DFT results

Within HSE06//r2SCAN+rVV10, Si(110) terminated with 1 ML H (one per top Si atom) and loaded with 0.8 HF/nm² (periodic surface cell, 1.25 nm² in area) (remark: a rebuilt layer, which a real surface needn't reach; r2SCAN+rVV10 missed its lab check on level shifts) is found to have a ΔV$_{vac}$ relative to the unmodified surface, referenced to the bulk-like potential in the slab interior of 0.32 eV.

Within LDA, polar o-ZrO$_{2}$ with 3.12% of the cations replaced by Sr and 1.56% of the O sites left vacant as compensation (one Zr$_{31}$SrO$_{63}$ quasi-random supercell as a single-domain (111) film, equibiaxial strain of -1%, Voigt axes set with 1 on the long axis and 3 on the polarization vector counted from the fluorite structure) (remark: not checked against measurements) is found to have a stiffness coefficient C44 of 85 GPa, a stiffness coefficient C55 of 89 GPa and a stiffness coefficient C66 of 120 GPa.

Within ωB97M-V//ωB97X-D3(BJ), gaseous HiPr-fmd (name: N,N'-diisopropylformamidine) is found to have a vertical ionisation energy (VIE) of 8.18 eV and an adiabatic ionisation potential (AIP) of 7.87 eV.

Within HSE06-D3(BJ)//r2SCAN+rVV10, the reaction GaCH3(g) → GaCH3* (adsorption of a growth species) on clean (110)-oriented GaP surface (simulation box cross-sectional area: 1.25 nm2) (remark: not checked against measurements) is found to have an adsorption energy (negative if bound) of -2.12 eV.

Within PBEsol, oxygen impurity at the (10-12)[1-210] symmetric tilt boundary in hexagonal close-packed titanium (one impurity atom per 0.81 nm²) (remark: the same calculation in r2SCAN missed its lab check) is found to have a solute binding energy at the most stable site relative to an interstitial site in bulk Ti, negative if bound of -0.08 eV.

the unimolecular gas-phase decomposition of Cu(NH$_{2}$)$_{2}$ to Cu(NH$_{2}$) + NH$_{2}$ was studied in CCSD(T)//ωB97X-D3(BJ) (remark: not checked against measurements), where its energy required to break the bond at T = 0 K equals 2.64 eV.

Within transition-state theory on optB88-vdW//r2SCAN+rVV10 (no better than guessing on published processes), the initial uptake of TiBr4 with no inhibitor on Si(100)-(2×1):H with one H per dimer atom versus amorphous SiO$_{2}$ with 4.1 OH nm⁻² (precursor gas at 10 Pa) (remark: r2SCAN+rVV10 missed its lab check on sticking probabilities; first steps on ideal surfaces, not a film's selectivity; one patch of a glass that a learned potential made; the limits are for a further step that takes 1 s or no time; the reference surface relaxed to a lower form; the slab has a lower form; this approach missed its lab check on selectivity; uptake on SiO2 is rough) is found to have a log10(uptake rate on H-terminated Si / uptake rate on SiO$_{2}$) at 250 °C (lower bound) of -13.3, a log10(uptake rate on H-terminated Si / uptake rate on SiO$_{2}$) at 400 °C (lower bound) of -10.2, a log10(uptake rate on H-terminated Si / uptake rate on SiO$_{2}$) at 550 °C (lower bound) of -8.3, a high end of the range of log10(rate of uptake on Si with H termination / rate on SiO$_{2}$) at 250 °C of -7.9, a high end of the range of log10(rate of uptake on Si with H termination / rate on SiO$_{2}$) at 400 °C of -6.1 and a high end of the range of log10(rate of uptake on Si with H termination / rate on SiO$_{2}$) at 550 °C of -4.9.

The etch step (*O)2SiF2 + CH3F(g) → (*O)SiF3 + *OCH3 (CH3F breaking the Si-O back bond) on α-quartz SiO$_{2}$(0001) slab terminated with 9.7 fluorine atoms per nm² (simulation box with 1.44 nm² in-plane area) was studied in HSE06-D3(BJ)//r2SCAN+rVV10 (remark: r2SCAN+rVV10 missed its lab check on barriers), where its reaction barrier measured from the adsorbed initial state equals 2.99 eV, its TS energy relative to isolated reactants equals 2.83 eV, its backward activation energy E$_{a}$,b equals 2.29 eV and its overall activation barrier ΔE‡ (largest uphill difference between any state and a subsequent one) equals 2.99 eV.

the gas-phase dissociation RuCpMe(CO)2 → RuMe(CO)2 + Cp was studied in B2GP-PLYP-D3(BJ)//ωB97X-D3(BJ) (remark: not checked against measurements), where its energy required to break the bond at T = 0 K equals 4.62 eV.

Within PBE0-D3(BJ)//ωB97X-D3(BJ), the electron-impact fragmentation of WSF gas into the cation WS⁺ and the atomic anion F⁻ (remark: not checked against measurements) is found to have a thermochemical reaction threshold ΔE(0 K) of 10.21 eV.

the isolated neutral Sc–Ti diatomic system (lowest-energy state found, zero impact parameter, as a function of c.m. collision energy) was studied in scalar-relativistic CCSD(T) (remark: not checked against measurements), where its r$_{min}$(E = 1000 eV) equals 0.4864 Å and its r$_{min}$(E = 3000 eV) equals 0.3248 Å.

Within rev-vdW-DF2 with HSE06 band edges, an As dopant on a N site in alpha-silicon nitride (6c Wyckoff site, 3 Si neighbors at an average of 1.73 Å, chemical potentials referenced to the elemental phases (Δμ$_{i}$ = 0)) (remark: not converged with the cell's size; not checked against measurements) is found to have a formation energy (E$_{F}$ = E$_{g}$/2) of 6.01 eV and a stable charge state q at midgap E$_{F}$ of 0.00 e.